Computed values

reconstructed clean monoclinic HfO2(001) after O → 2 F replacement at a density of 11.4 per nm², recoil ejection of HfF4 from the surface, 19.1 eV recoil along the outward surface normal applied to HfF4 as a unit, bridging ligands included, 2 Hf-O, 1 Hf-F and 4 F-Hf surface bonds, Hf 1.22 Å beneath the topmost atom, 1.06 nm² supercell, T = 0 K, single MD trajectory by r2SCAN molecular dynamics (remark: may be off, as the trajectory didn't conserve energy well) → HfF4 kinetic energy perpendicular to the surface at 363.11 fs 1.49 eV, HfF4 kinetic energy perpendicular to the surface at 410.8 fs 1.48 eV, HfF4 kinetic energy perpendicular to the surface at 456.25 fs 1.53 eV